First-principles data

| formula | space group | case | theory | result |
|---|---|---|---|---|
| Y₃PdAg₂ | P3̄m1 | - | DFT-LDA | density of electronic states g(E) within roughly 0.2 eV on either side of the Fermi level 0.679 states/eV per atom |
| Ba₂Cu₃S₅ | Cmmm | biaxially strained by +3% in the (001) plane | DFT (PBEsol) | density of electronic states g(E) within roughly 0.2 eV on either side of the Fermi level 0.416 states/eV per atom; strain-induced change in total energy 21.48 meV/atom; mean in-plane normal stress in the tension-positive convention 4.691 GPa |
| Mo₂Al | I4/mcm | - | rev-vdW-DF2 | density of electronic states g(E) within roughly 0.2 eV on either side of the Fermi level 0.771 states/eV per atom |
| Sr2Ru2NiIrAs4 | C222 | -1.2% biaxial strain in the (010) plane | r2SCAN+SOC | density of electronic states g(E) within roughly 0.2 eV on either side of the Fermi level 0.513 states/eV per atom; strain-induced change in total energy 2.689 meV/atom; mean in-plane normal stress in the tension-positive convention -1.906 GPa |
| Fe₂NiGa | F4̄3m | - | HSE06 hybrid DFT | density of electronic states g(E) within roughly 0.2 eV on either side of the Fermi level 0.574 states/eV per atom; DOS spin polarization near EF -55.37 %; largest single-site spin moment (m_max) 3.157 Bohr magnetons |
| Ta2W7 | P-3m1 | - | r2SCAN meta-GGA | density of electronic states g(E) within roughly 0.2 eV on either side of the Fermi level 0.322 states/eV per atom |
| Cu₇Ge | Fm3̄m | sheared by +1.5% between the [110] and [001] axes | HSE06 hybrid DFT | density of electronic states g(E) within roughly 0.2 eV on either side of the Fermi level 0.235 states/eV per atom; strain-induced change in total energy 0.694 meV/atom; stress in shear 1.171 GPa |
| La₂NiSi₃ | Pmm2 | - | r2SCAN meta-GGA | density of electronic states g(E) within roughly 0.2 eV on either side of the Fermi level 0.429 states/eV per atom; intraband plasma frequency ωp (isotropic average) 2.265 eV; mean ρ0 × λ over crystal directions 36.35 10⁻¹⁶ Ω m² |